Computed values

harmonic transition-state theory on RPBE//rev-vdW-DF2 run on SiHCl3(ads) → SiCl3(ads) + H(ads) on Si-terminated tetragonal MoSi2(112), CO-precovered at 8.1 nm⁻², slab cell with a surface area of 1.24 nm² (remark: the layer has a lower arrangement that the search missed; the surface itself rearranges; counts from the reactant's rearranged layer; the top may be too high, as its layer is in a higher form than the reactant's; may include a further rebuilding of the surface; any barrier to entering the layer is left out; only an estimate, as no saddle converged; may be too fast, as any rise to the separated fragments isn't counted) finished: log10 γ (reaction probability per gas-phase collision with the surface, no blocking by the layer, 300 °C) = -12.6
harmonic transition-state theory on RPBE//rev-vdW-DF2 run on the reaction N2H4* → NH2NH* + H* on Ru(10-15) precovered with 8.9 NH per nm², 1.35 nm² cell (remark: any barrier to entering the layer is left out) finished: log10 γ (reaction probability per gas-phase collision with the surface, no blocking by the layer, 300 °C) = -12.6
harmonic transition-state theory on r2SCAN+rVV10//rev-vdW-DF2 run on reaction AlH3(N(CH3)3)* → AlH3* + N(CH3)3* on Al/Ir-terminated IrAl(110) precovered with 15.6 Ir per nm², slab cell with a surface area of 1.02 nm² (remark: the same calculation in rev-vdW-DF2 missed its lab check on clean surfaces' barriers; no saddle, and the path may rise further; may be too fast, as any rise to the separated fragments isn't counted) finished: log10 of the reactive sticking probability at 300 °C = 0.0
harmonic transition-state theory on r2SCAN+rVV10//rev-vdW-DF2 run on HCOOH* → CHOH* + O* on Mo(110) precovered with 5.3 I/nm², slab cell with a surface area of 1.12 nm² (remark: the same calculation in rev-vdW-DF2 missed its lab check on clean surfaces' barriers; any barrier to entering the layer is left out) finished: log10 γ (reaction probability per gas-phase collision with the surface, no blocking by the layer, 300 °C) = 0.0
harmonic transition-state theory on RPBE//rev-vdW-DF2 run on elementary step SiHCl3* → SiCl3* + H* on δ-phase Ni2Si(100) in the b < a < c axis setting (Ni termination) with Cl pre-adsorbed at 5.7 per nm², slab cell with a surface area of 1.05 nm² (remark: may be too fast, as any rise to the separated fragments isn't counted) finished: log10 γ (reaction probability per gas-phase collision with the surface, no blocking by the layer, 300 °C) = -9.9
harmonic transition-state theory on rev-vdW-DF2 run on reaction AlH3(N(CH3)3)* → AlH3* + N(CH3)3* on Ir(111) precovered with 1.9 hfac per nm², 1.61 nm² cell, hfac: hexafluoroacetylacetonate (remark: this method missed its lab check on clean surfaces' barriers; the barrier may be too high, as the path starts above the reactants' lowest state; only an estimate, as no saddle converged; may be too fast, as any rise to the separated fragments isn't counted; further bonds break past the saddle) finished: log10 γ (reaction probability per gas-phase collision with the surface, no blocking by the layer, 300 °C) = 0.0
harmonic transition-state theory on RPBE//rev-vdW-DF2 run on AlI3* → AlI2* + I* on the Al-terminated Al3Ti(110) surface with 8.6 CH3/nm² preadsorbed, slab cell with a surface area of 1.4 nm² (remark: the layer has a lower arrangement that the search missed; the layer is metastable; only an estimate, as no saddle converged; may be too fast, as any rise to the separated fragments isn't counted) finished: log10 γ (reaction probability per gas-phase collision with the surface, no blocking by the layer, 300 °C) = -43.3
harmonic transition-state theory on r2SCAN+rVV10//rev-vdW-DF2 run on the reaction SiH3Cl* → SiH2Cl* + H* on Ni/Si-terminated NiSi(111) precovered with 7.8 Ni per nm², 1.16 nm² cell (remark: the same calculation in rev-vdW-DF2 missed its lab check on clean surfaces' barriers; the saddle is mainly another motion than the bond's breaking) finished: log10 of the reactive sticking probability at 300 °C = 0.0
harmonic transition-state theory on RPBE//rev-vdW-DF2 run on SiHCl3* dissociation to SiCl3* + H* on the Co/Si termination of CoSi(100), Cp-precovered at 1.9 nm⁻², slab cell with a surface area of 1.56 nm² (remark: any barrier to entering the layer is left out; may be too fast, as any rise to the separated fragments isn't counted) finished: log10 γ (reaction probability per gas-phase collision with the surface, no blocking by the layer, 300 °C) = -12.7
harmonic transition-state theory on optB88-vdW//rev-vdW-DF2 run on the reaction RhCp(CO)2* → RhCp(CO)* + CO* on Rh(211) precovered with 11.2 H per nm², 1.78 nm² cell (remark: the same calculation in rev-vdW-DF2 missed its lab check on clean surfaces' barriers; may be too fast, as any rise to the separated fragments isn't counted) finished: log10 γ (reaction probability per gas-phase collision with the surface, no blocking by the layer, 300 °C) = 0.0
harmonic transition-state theory on r2SCAN+rVV10//rev-vdW-DF2 run on AlCl3* dissociation to AlCl2* + Cl* on the Al/Co termination of CoAl(110), Cl-precovered at 6.6 nm⁻², slab cell with a surface area of 0.91 nm² (remark: the same calculation in rev-vdW-DF2 missed its lab check on clean surfaces' barriers; the saddle has no imaginary mode on a rigid slab; the energy of spin polarization is rev-vdW-DF2's; the layer rearranges into a higher form than its reference, and a lower one may exist; any barrier to entering the layer is left out; the slab's lower magnetic state isn't used; may be too fast, as any rise to the separated fragments isn't counted) finished: log10 γ (reaction probability per gas-phase collision with the surface, no blocking by the layer, 300 °C) = -3.2
harmonic transition-state theory on RPBE//rev-vdW-DF2 run on the reaction AlH3(N(CH3)3)* → AlH2(N(CH3)3)* + H* on Al/Rh-terminated RhAl(110) precovered with 15.8 Rh per nm², 1.01 nm² cell (remark: may be too fast, as any rise to the separated fragments isn't counted) finished: log10 of the reactive sticking probability at 300 °C = 0.0
harmonic transition-state theory on RPBE//rev-vdW-DF2 run on reaction Ru(acac)2(CO)2* → Ru(acac)(CO)2* + acac* on Al-terminated RuAl(100) precovered with 4.3 C2H5 per nm², 1.61 nm² cell, acac: acetylacetonate (remark: any barrier to entering the layer is left out; only an estimate, as no saddle converged; may be too fast, as any rise to the separated fragments isn't counted) finished: log10 γ (reaction probability per gas-phase collision with the surface, no blocking by the layer, 300 °C) = -34.3
harmonic transition-state theory on r2SCAN+rVV10//rev-vdW-DF2 run on Ta(CH3)3Cl2* scission to Ta(CH3)3Cl* + Cl* on Si-terminated TaSi2 (10-12) precovered by 7.9 Cl nm⁻², slab cell with a surface area of 1.53 nm² (remark: the same calculation in rev-vdW-DF2 missed its lab check on clean surfaces' barriers; the layer has a lower arrangement that the search missed; the surface itself rearranges; counts from the reactant's rearranged layer; the top may be too high, as its layer is in a higher form than the reactant's; may include a further rebuilding of the surface; no saddle was found on the path; may be too fast, as any rise to the separated fragments isn't counted) finished: log10 γ (reaction probability per gas-phase collision with the surface, no blocking by the layer, 300 °C) = -9.9
harmonic transition-state theory on rev-vdW-DF2 run on SiH3Cl* ⟶ SiH2Cl* + H* on a 5.1 nm⁻² F-precovered, Si-terminated IrSi(011) surface (b < a < c), slab cell with a surface area of 1.57 nm² (remark: this method missed its lab check on clean surfaces' barriers; any barrier to entering the layer is left out) finished: log10 γ (reaction probability per gas-phase collision with the surface, no blocking by the layer, 300 °C) = -0.2
harmonic transition-state theory on r2SCAN+rVV10//rev-vdW-DF2 run on reaction HF* → F* + H* on Si-terminated PtSi(011) (axes b < a < c) precovered with 5.7 F per nm², slab cell with a surface area of 1.58 nm² (remark: the same calculation in rev-vdW-DF2 missed its lab check on clean surfaces' barriers; the surface itself rearranges; counts from the reactant's rearranged layer; the top may be too high, as its layer is in a higher form than the reactant's) finished: log10 γ (reaction probability per gas-phase collision with the surface, no blocking by the layer, 300 °C) = -9.8